First-principles data

freestanding anatase (I41/amd) TiO₂ (112) slab with 6 cation layers, with 4 H2O taken up on each face per 29 Å² cell / r2SCAN+rVV10 (remark: not checked against measurements; these methods wrongly put other TiO2 phases below rutile) / total energy minus the energies of bulk rutile (P42/mnm) and isolated H₂O at 0 K: -308.7 meV per cation / total energy of the uncleaved crystal relative to that of bulk rutile (space group P42/mnm): -4.3 meV per cation